First-principles data

Calculations on triclinic BaFe2P2O8 (space group P1) with r2SCAN+U yield a splitting between the top valence band and the next same-spin band of 0.22 eV. Calculations on tetragonal PuPoO4 (space group I41/amd) with r2SCAN meta-GGA yield a splitting between the top valence band and the next same-spin band of 0.14 eV. With r2SCAN+rVV10, we obtain for monoclinic EuBaSiS4 (space group P21/m) a splitting between the top valence band and the next same-spin band of 0.00 eV and an absolute energy difference between the majority- and minority-spin VBMs of 2.56 eV. Calculations on elpasolite-type FeLiK2F6 with r2SCAN+U yield a splitting between the top valence band and the next same-spin band of 0.20 eV. Calculations on triclinic TiNpCsS4 (space group P-1) with r2SCAN+rVV10 yield a splitting between the top valence band and the next same-spin band of 0.01 eV. Calculations on Tl4PuCl7 (space group C2/m) with r2SCAN+rVV10 yield a splitting between the top valence band and the next same-spin band of 0.19 eV. With r2SCAN+U+rVV10, we obtain for trigonal PtMnI6 (space group P-31m) a splitting between the top valence band and the next same-spin band of 0.00 eV. With r2SCAN meta-GGA, we obtain for Sm3IrO7 (space group Pm) a splitting between the top valence band and the next same-spin band of 0.35 eV. Calculations on orthorhombic RuI3Cl (space group Cmcm) with r2SCAN+rVV10 yield a splitting between the top valence band and the next same-spin band of 0.00 eV. With r2SCAN+U+rVV10, we obtain for trigonal SnMnSrBr6 (space group P-31c) a splitting between the top valence band and the next same-spin band of 0.38 eV. Calculations on monoclinic SnAg2KF8 (space group P2/m) with r2SCAN meta-GGA yield a splitting between the top valence band and the next same-spin band of 0.20 eV. Calculations on monoclinic UCd2Na3O6 (space group C2/m) with r2SCAN+U yield a splitting between the top valence band and the next same-spin band of 1.06 eV and an absolute energy difference between the majority- and minority-spin VBMs of 1.05 eV.